First-principles data

| Compound | Case | Functional | Remark | Electron-impact total ionization cross section (TICS) at 50 eV [Å²] | Electron-impact total ionization cross section (TICS) at 70 eV [Å²] | Electron-impact total ionization cross section (TICS) at 100 eV [Å²] | Electron-impact total ionization cross section (TICS) at 200 eV [Å²] | Electron-impact total ionization cross section (TICS) at 500 eV [Å²] | Electron-impact total ionization cross section (TICS) at 1000 eV [Å²] |
|---|---|---|---|---|---|---|---|---|---|
| gaseous TiHF | name: fluorohydridotitanium | binary-encounter-Bethe (BEB) theory on Hartree-Fock orbitals with an ωB97M-V threshold | not checked against measurements; Hartree-Fock's electronic state may differ from DFT's | 4.72 | 5.09 | 5.11 | 4.34 | 2.72 | 1.70 |
| gaseous MgCl(NMe2) | name: chloro(dimethylamido)magnesium | binary-encounter-Bethe (BEB) theory on Hartree-Fock orbitals with an ωB97M-V threshold | not checked against measurements | 13.3 | 13.9 | 13.3 | 10.3 | 5.92 | 3.56 |
| gaseous Zr(NH2)(NMe2) | name: amido(dimethylamido)zirconium | binary-encounter-Bethe (BEB) theory on Hartree-Fock orbitals with an ωB97M-V threshold | not checked against measurements; its ionization threshold is unsure; Hartree-Fock's electronic state may differ from DFT's; a ground state's spin is unsure; spin-contaminated | 15.4 | 15.9 | 15.3 | 12.0 | 6.99 | 4.23 |
| gaseous RhCp(C2H4) | name: (cyclopentadienyl)(ethylene)rhodium | binary-encounter-Bethe (BEB) theory on Hartree-Fock orbitals with an ωB97M-V threshold | not checked against measurements; Hartree-Fock's electronic state may differ from DFT's | 20.7 | 21.9 | 21.4 | 17.1 | 10.1 | 6.17 |
| gaseous SiH2(NiPr2) | name: (diisopropylamido)dihydridosilicon | binary-encounter-Bethe (BEB) theory on Hartree-Fock orbitals with an ωB97M-V threshold | not checked against measurements | 20.6 | 21.7 | 21.1 | 16.6 | 9.62 | 5.80 |
| gaseous AlH(SH) | name: hydrido(sulfanyl)aluminium | binary-encounter-Bethe (BEB) theory on Hartree-Fock orbitals with an ωB97M-V threshold | not checked against measurements | 8.12 | 7.95 | 7.24 | 5.22 | 2.85 | 1.67 |
| gaseous Ti(C5Me5)(OMe)2 | name: dimethoxo(pentamethylcyclopentadienyl)titanium | binary-encounter-Bethe (BEB) theory on Hartree-Fock orbitals with an ωB97M-V threshold | not checked against measurements; Hartree-Fock's electronic state may differ from DFT's | 33.6 | 35.9 | 35.3 | 28.4 | 16.8 | 10.3 |
| gaseous GaCl2(NH3) | name: amminedichlorogallium | binary-encounter-Bethe (BEB) theory on Hartree-Fock orbitals with an ωB97M-V threshold | not checked against measurements | 11.8 | 12.3 | 11.9 | 9.42 | 5.64 | 3.49 |
| gaseous Mo(CO)4(PH3) | name: tetracarbonyl(phosphine)molybdenum | binary-encounter-Bethe (BEB) theory on Hartree-Fock orbitals with an ωB97M-V threshold | not checked against measurements; Hartree-Fock's electronic state may differ from DFT's | 19.2 | 20.7 | 20.5 | 16.9 | 10.2 | 6.26 |
| gaseous CuCp(thf) | name: (cyclopentadienyl)(tetrahydrofuran)copper | binary-encounter-Bethe (BEB) theory on Hartree-Fock orbitals with an ωB97M-V threshold | not checked against measurements; Hartree-Fock's electronic state may differ from DFT's | 22.7 | 24.7 | 24.7 | 20.7 | 12.8 | 7.99 |
| gaseous Hf(NEt2)2 | name: bis(diethylamido)hafnium | binary-encounter-Bethe (BEB) theory on Hartree-Fock orbitals with an ωB97M-V threshold | not checked against measurements; Hartree-Fock's electronic state may differ from DFT's | 29.9 | 31.3 | 30.2 | 23.7 | 13.8 | 8.36 |
| gaseous Ga(MeCp)Me | name: methyl(methylcyclopentadienyl)gallium | binary-encounter-Bethe (BEB) theory on Hartree-Fock orbitals with an ωB97M-V threshold | not checked against measurements | 18.9 | 19.8 | 19.2 | 15.2 | 9.04 | 5.55 |
| gaseous Ir(iPr-amd) | name: (N,N'-diisopropylacetamidinato)iridium | binary-encounter-Bethe (BEB) theory on Hartree-Fock orbitals with an ωB97M-V threshold | not checked against measurements; Hartree-Fock's electronic state may differ from DFT's | 31.4 | 33.0 | 32.0 | 25.4 | 14.9 | 9.05 |
| gaseous Ni(CO)2 | name: dicarbonylnickel | binary-encounter-Bethe (BEB) theory on Hartree-Fock orbitals with an ωB97M-V threshold | not checked against measurements; its ionization threshold is unsure; Hartree-Fock's electronic state may differ from DFT's | 7.11 | 8.18 | 8.66 | 8.00 | 5.45 | 3.54 |
| gaseous Ni(allyl)2 | name: bis(allyl)nickel | binary-encounter-Bethe (BEB) theory on Hartree-Fock orbitals with an ωB97M-V threshold | not checked against measurements; Hartree-Fock's electronic state may differ from DFT's | 16.0 | 17.1 | 17.0 | 14.1 | 8.74 | 5.44 |
| gaseous SrF | name: strontium monofluoride | binary-encounter-Bethe (BEB) theory on Hartree-Fock orbitals with an ωB97M-V threshold | not checked against measurements | 5.78 | 5.47 | 4.95 | 3.70 | 2.14 | 1.29 |